reaction WOCl4* → WCl4* + O* on Si-terminated tetragonal WSi2(112) precovered with 3.2 N(CH3)2 per nm², 1.24 nm² cell
functional: harmonic transition-state theory on r²SCAN+rVV10//rev-vdW-DF2
remark: the same calculation in rev-vdW-DF2 missed its lab check on clean surfaces' barriers; the barrier may be far too high, as the path may not begin at the reactant's lowest pose; the surface itself rearranges; the path may rise further; only an estimate, as no saddle converged; may be too fast, as any rise to the separated fragments isn't counted
log10 of the rate constant of the forward reaction in s⁻¹ at 200 °C: -2.9
log10 of the rate constant of the forward reaction in s⁻¹ at 300 °C: -0.1
log10 of the rate constant of the forward reaction in s⁻¹ at 400 °C: 1.9

NbBr5* + Si* → NbBr4* + SiBr* on Si-terminated NbSi2(10-12) with a Si precoverage of 13.7 per nm², 1.53 nm² cell
functional: harmonic transition-state theory on rev-vdW-DF2
remark: this method missed its lab check on clean surfaces' barriers; the surface itself rearranges; the layer has a lower arrangement that the search missed; may be too fast, as any rise to the separated fragments isn't counted
log10 of the forward rate constant in s⁻¹ at 200 °C, per site at unit coverages: 4.8
log10 of the forward rate constant in s⁻¹ at 300 °C, per site at unit coverages: 6.3
log10 of the forward rate constant in s⁻¹ at 400 °C, per site at unit coverages: 7.3

elementary step Al(C2H5)3F* → Al(C2H5)3* + F* on D0₂₃-type ZrAl3(110) with Al termination
functional: harmonic transition-state theory on r²SCAN+rVV10//rev-vdW-DF2
remark: the same calculation in rev-vdW-DF2 missed its lab check on barriers; further bonds break past the saddle
log10 of the rate constant of the forward reaction in s⁻¹ at 200 °C: 2.5
log10 of the rate constant of the forward reaction in s⁻¹ at 300 °C: 4.4
log10 of the rate constant of the forward reaction in s⁻¹ at 400 °C: 5.8
log10 kb (s⁻¹ per site, unit coverages) at 300 °C: 4.6

the reaction Pt(CH2CHCH2)2* → Pt(CH2CHCH2)* + CH2CHCH2* on Si-terminated PtSi(011) (axes b < a < c) precovered with 5.7 I per nm², 1.58 nm² cell
functional: harmonic transition-state theory on RPBE//rev-vdW-DF2
remark: the surface itself rearranges; the layer rearranges into a higher form than its reference, and a lower one may exist; an adsorbed state may be short-lived; may be too fast, as any rise to the separated fragments isn't counted; the reactant is unbound in this method, so this means little
log10 of the rate constant of the forward reaction in s⁻¹ at 200 °C: 11.9
log10 of the rate constant of the forward reaction in s⁻¹ at 300 °C: 12.2
log10 of the rate constant of the forward reaction in s⁻¹ at 400 °C: 12.4

reaction IrCp(CO)2* → Ir(CO)2* + (Cp)* on Ir(211) precovered with 7.7 NH per nm², 1.82 nm² cell
functional: harmonic transition-state theory on r²SCAN+rVV10//rev-vdW-DF2
remark: the same calculation in rev-vdW-DF2 missed its lab check on clean surfaces' barriers; the barrier may be too high, as the path starts above the reactants' lowest state; may be too fast, as any rise to the separated fragments isn't counted
log10 of the rate constant of the forward reaction in s⁻¹ at 200 °C: 8.7
log10 of the rate constant of the forward reaction in s⁻¹ at 300 °C: 9.6
log10 of the rate constant of the forward reaction in s⁻¹ at 400 °C: 10.2
log10(reaction probability per collision from the gas) at 300 °C, site blocking by the layer ignored: 0.0

the reaction Mo((CH3)3CN)2Cl2* → Mo((CH3)3CN)2Cl* + Cl* on Mo(110) precovered with 5.7 CH3 per nm², 1.75 nm² cell
functional: harmonic transition-state theory on r²SCAN+rVV10//rev-vdW-DF2
remark: the same calculation in rev-vdW-DF2 missed its lab check on clean surfaces' barriers; a ligand has nearly left the adsorbed molecule; the saddle has no imaginary mode on a rigid slab; may be too fast, as any rise to the separated fragments isn't counted
log10 of the rate constant of the forward reaction in s⁻¹ at 200 °C: 9.7
log10 of the rate constant of the forward reaction in s⁻¹ at 300 °C: 10.2
log10 of the rate constant of the forward reaction in s⁻¹ at 400 °C: 10.5

the reaction Rh(MeCp)(chd)* → Rh(cyclo[C(CH2)CHCHCHCH])(chd)* + H* on Rh(111) precovered with 7.6 CO per nm², 1.57 nm² cell, chd: 1,3-cyclohexadiene
functional: harmonic transition-state theory on RPBE//rev-vdW-DF2
remark: may be too fast, as any rise to the separated fragments isn't counted; the reactant is unbound in this method, so this means little
log10 of the rate constant of the forward reaction in s⁻¹ at 200 °C: 8.7
log10 of the rate constant of the forward reaction in s⁻¹ at 300 °C: 9.4
log10 of the rate constant of the forward reaction in s⁻¹ at 400 °C: 9.9

Ta(CH3)(NH)Cl2* → Ta(CH3)Cl2* + NH* on the N-terminated ε-TaN(10-11) surface
functional: harmonic transition-state theory on rev-vdW-DF2
remark: this method missed its lab check on barriers; the saddle has no imaginary mode on a rigid slab; the barrier may be far too high, as the path may not begin at the reactant's lowest pose
log10 of the rate constant of the forward reaction in s⁻¹ at 200 °C: 4.7
log10 of the rate constant of the forward reaction in s⁻¹ at 300 °C: 6.0
log10 of the rate constant of the forward reaction in s⁻¹ at 400 °C: 6.9
log10 kb (s⁻¹ per site, unit coverages) at 300 °C: 5.6

the reaction CoCl2* → CoCl* + Cl* on Co/Si-terminated CoSi(100) precovered with 3.4 N(CH3)2 per nm², 1.17 nm² cell
functional: harmonic transition-state theory on RPBE//rev-vdW-DF2
log10 of the rate constant of the forward reaction in s⁻¹ at 200 °C: 9.1
log10 of the rate constant of the forward reaction in s⁻¹ at 300 °C: 9.8
log10 of the rate constant of the forward reaction in s⁻¹ at 400 °C: 10.3
log10 kb (s⁻¹ per site, unit coverages) at 300 °C: 3.3
log10(reaction probability per collision from the gas) at 300 °C, site blocking by the layer ignored: 0.0

reaction Ru(cymene)(tmm)* → Ru(cyclo[C(CH(CH3)2)CHCHC(CH2)CHCH])(tmm)* + H* on Ru(0001) precovered with 5.0 O per nm², 1.59 nm² cell, cymene: p-cymene, tmm: trimethylenemethane
functional: harmonic transition-state theory on r²SCAN+rVV10//rev-vdW-DF2
remark: the same calculation in rev-vdW-DF2 missed its lab check on clean surfaces' barriers; may be too fast, as any rise to the separated fragments isn't counted
log10 of the rate constant of the forward reaction in s⁻¹ at 200 °C: 9.8
log10 of the rate constant of the forward reaction in s⁻¹ at 300 °C: 10.4
log10 of the rate constant of the forward reaction in s⁻¹ at 400 °C: 10.9

reaction Cu(Cp)* → Cu* + (Cp)* on Al/Cu-terminated η2-CuAl(001) (axes b < c < a)
functional: harmonic transition-state theory on r²SCAN+rVV10//rev-vdW-DF2
remark: the same calculation in rev-vdW-DF2 missed its lab check on barriers
log10 of the rate constant of the forward reaction in s⁻¹ at 200 °C: 4.2
log10 of the rate constant of the forward reaction in s⁻¹ at 300 °C: 5.5
log10 of the rate constant of the forward reaction in s⁻¹ at 400 °C: 6.5
log10 kb (s⁻¹ per site, unit coverages) at 300 °C: 9.9

reaction Ni(EtCp)2* → Ni(cyclo[C(CHCH3)CHCHCHCH])(EtCp)* + H* on Al/Ni-terminated NiAl(110) precovered with 4.9 C2H5 per nm², 1.64 nm² cell
functional: harmonic transition-state theory on optB88-vdW//rev-vdW-DF2
remark: the same calculation in rev-vdW-DF2 missed its lab check on clean surfaces' barriers; may be too fast, as any rise to the separated fragments isn't counted
log10 of the rate constant of the forward reaction in s⁻¹ at 200 °C: 5.8
log10 of the rate constant of the forward reaction in s⁻¹ at 300 °C: 7.1
log10 of the rate constant of the forward reaction in s⁻¹ at 400 °C: 8.0
log10(reaction probability per collision from the gas) at 300 °C, site blocking by the layer ignored: -2.0

elementary step cyclo[C(CH3)N(CH3)SiHN(CH3)]* → cyclo[C(CH3)N(CH3)SiN(CH3)]* + H* on the Ni(111) surface
functional: harmonic transition-state theory on optB88-vdW//rev-vdW-DF2
remark: the same calculation in rev-vdW-DF2 missed its lab check on barriers; the barrier may be far too high, as the top wasn't joined to the reactant; no saddle, as the path falls straight to the products
log10 of the rate constant of the forward reaction in s⁻¹ at 200 °C: 8.8
log10 of the rate constant of the forward reaction in s⁻¹ at 300 °C: 9.3
log10 of the rate constant of the forward reaction in s⁻¹ at 400 °C: 9.7
log10 kb (s⁻¹ per site, unit coverages) at 300 °C: 6.0

CH3CHCH2* → CH2CHCH2* + H* on Al/Rh-terminated RhAl(110) with 5.9 preadsorbed Al(CH3) per nm², 1.01 nm² cell
functional: harmonic transition-state theory on rev-vdW-DF2
remark: this method missed its lab check on clean surfaces' barriers; the layer rearranges into a higher form than its reference, and a lower one may exist
log10 of the rate constant of the forward reaction in s⁻¹ at 200 °C: -14.6
log10 of the rate constant of the forward reaction in s⁻¹ at 300 °C: -10.3
log10 of the rate constant of the forward reaction in s⁻¹ at 400 °C: -7.2
log10(reaction probability per collision from the gas) at 300 °C, site blocking by the layer ignored: -24.1

reaction Ti(CH2)(CH3)* → Ti(CH3)* + CH2* on Si/Ti-terminated C54-TiSi2(131) (axes a < b < c)
functional: harmonic transition-state theory on optB88-vdW//rev-vdW-DF2
remark: the same calculation in rev-vdW-DF2 missed its lab check on barriers; the saddle has no imaginary mode on a rigid slab
log10 of the rate constant of the forward reaction in s⁻¹ at 200 °C: 5.3
log10 of the rate constant of the forward reaction in s⁻¹ at 300 °C: 6.5
log10 of the rate constant of the forward reaction in s⁻¹ at 400 °C: 7.3
log10 kb (s⁻¹ per site, unit coverages) at 300 °C: 10.6

the reaction CCHCHCHCHCC* → CHCHCHC* + CHCC* on Al/Cu-terminated θ-CuAl2(101)
functional: harmonic transition-state theory on optB88-vdW//rev-vdW-DF2
remark: the same calculation in rev-vdW-DF2 missed its lab check on barriers; the surface itself rearranges; the barrier may be far too high, as the path may not begin at the reactant's lowest pose
log10 of the rate constant of the forward reaction in s⁻¹ at 200 °C: -0.3
log10 of the rate constant of the forward reaction in s⁻¹ at 300 °C: 2.0
log10 of the rate constant of the forward reaction in s⁻¹ at 400 °C: 3.5
log10 kb (s⁻¹ per site, unit coverages) at 300 °C: 3.7

elementary step SiH2SiH2* → 2SiH2* on CoSi2(110) (Co/Si-terminated)
functional: harmonic transition-state theory on r²SCAN+rVV10//rev-vdW-DF2
remark: the same calculation in rev-vdW-DF2 missed its lab check on barriers; the saddle has no imaginary mode on a rigid slab; the barrier may be far too high, as the path may not begin at the reactant's lowest pose
log10 of the rate constant of the forward reaction in s⁻¹ at 200 °C: 1.0
log10 of the rate constant of the forward reaction in s⁻¹ at 300 °C: 3.2
log10 of the rate constant of the forward reaction in s⁻¹ at 400 °C: 4.7
log10 kb (s⁻¹ per site, unit coverages) at 300 °C: 6.0

reaction ScCp2Cl* → Sc(cyclo[CCHCHCHCH])CpCl* + H* on Al/Sc-terminated Al3Sc(111) precovered with 15.3 Al per nm², 2.03 nm² cell
functional: harmonic transition-state theory on rev-vdW-DF2
remark: this method missed its lab check on clean surfaces' barriers; the surface itself rearranges; the layer rearranges into a higher form than its reference, and a lower one may exist; may be too fast, as any rise to the separated fragments isn't counted
log10 of the rate constant of the forward reaction in s⁻¹ at 200 °C: -0.7
log10 of the rate constant of the forward reaction in s⁻¹ at 300 °C: 1.6
log10 of the rate constant of the forward reaction in s⁻¹ at 400 °C: 3.3

Si3H8* → SiH3SiH2SiH2* + H* on Ni/Si-terminated NiSi(111) with 2.6 preadsorbed PF3 per nm², 1.16 nm² cell
functional: harmonic transition-state theory on r²SCAN+rVV10//rev-vdW-DF2
remark: the same calculation in rev-vdW-DF2 missed its lab check on clean surfaces' barriers; an adsorbed state may be short-lived
log10 of the rate constant of the forward reaction in s⁻¹ at 200 °C: 11.4
log10 of the rate constant of the forward reaction in s⁻¹ at 300 °C: 11.6
log10 of the rate constant of the forward reaction in s⁻¹ at 400 °C: 11.8

the reaction CH2CCH2* → CH2CCH* + H* on Pt(111)
functional: harmonic transition-state theory on RPBE//rev-vdW-DF2
log10 of the rate constant of the forward reaction in s⁻¹ at 200 °C: 5.1
log10 of the rate constant of the forward reaction in s⁻¹ at 300 °C: 6.5
log10 of the rate constant of the forward reaction in s⁻¹ at 400 °C: 7.5
log10 kb (s⁻¹ per site, unit coverages) at 300 °C: 6.2
log₁₀ of the surface reaction probability per collision from the gas phase at 300 °C: -0.8

hydrogenation of the surface acac ligand to Hacac* by H2O*, leaving OH*, on Cu(111), Hacac: acetylacetone (enol), acac: acetylacetonate
functional: harmonic transition-state theory on rev-vdW-DF2
remark: this method missed its lab check on barriers; a lower minimum lies just before the saddle
log10 of the forward rate constant in s⁻¹ at 200 °C, per site at unit coverages: 11.4
log10 of the forward rate constant in s⁻¹ at 300 °C, per site at unit coverages: 11.3
log10 of the forward rate constant in s⁻¹ at 400 °C, per site at unit coverages: 11.2

the reaction Si3H8* → SiH3SiH2SiH2* + H* on Si-terminated Mo3Si(110) precovered with 5.9 I per nm², 1.35 nm² cell
functional: harmonic transition-state theory on r²SCAN+rVV10//rev-vdW-DF2
remark: the same calculation in rev-vdW-DF2 missed its lab check on clean surfaces' barriers; it may split as it lands; the barrier may be far too high, as the top wasn't joined to the reactant; getting through the layer probably has a higher barrier; no saddle, as the path falls straight to the products
log10 of the rate constant of the forward reaction in s⁻¹ at 200 °C: 2.2
log10 of the rate constant of the forward reaction in s⁻¹ at 300 °C: 3.8
log10 of the rate constant of the forward reaction in s⁻¹ at 400 °C: 4.8

reaction Al(EtCp)(CH3)* → Al(CH3)* + (EtCp)* on Al/Ir-terminated IrAl(110)
functional: harmonic transition-state theory on optB88-vdW//rev-vdW-DF2
remark: the same calculation in rev-vdW-DF2 missed its lab check on barriers; an adsorbate's ring lies on the surface, and has nearly left its metal
log10 of the rate constant of the forward reaction in s⁻¹ at 200 °C: 10.5
log10 of the rate constant of the forward reaction in s⁻¹ at 300 °C: 10.9
log10 of the rate constant of the forward reaction in s⁻¹ at 400 °C: 11.2

reaction Ni(acac)2* → Ni(CH3C(O)CHC(CH2)O)(acac)* + H* on Al-terminated Ni2Al3(10-11), acac: acetylacetonate
functional: harmonic transition-state theory on RPBE//rev-vdW-DF2
log10 of the rate constant of the forward reaction in s⁻¹ at 200 °C: 3.5
log10 of the rate constant of the forward reaction in s⁻¹ at 300 °C: 5.0
log10 of the rate constant of the forward reaction in s⁻¹ at 400 °C: 6.1
log10 kb (s⁻¹ per site, unit coverages) at 300 °C: 2.1
log₁₀ of the surface reaction probability per collision from the gas phase at 300 °C: 0.0